## F$_{4}$LiNi [C2/m]
r2SCAN+U results
energy above hull (E$_{hull}$): 8 meV atom⁻¹
volumetric mass density: 3.89 g cm⁻³

## CuMnNiO$_{4}$ [Imma]
r2SCAN+U results
formation energy: -1.37 eV per atom

## Co$_{2}$PdRb$_{2}$S$_{4}$ [C2/m]
r2SCAN meta-GGA results
conduction-band effective mass 7° off the bc-plane normal: 1.2 mₑ
electron mass parallel to the b-axis: 2.7 mₑ
effective mass m$_{n}$* for electrons 7° away from the c axis: 3.8 mₑ

## Cl$_{6}$H$_{8}$N$_{2}$Sn [Fm-3m]
HSE06 hybrid DFT results
calculated band gap: 3.87 eV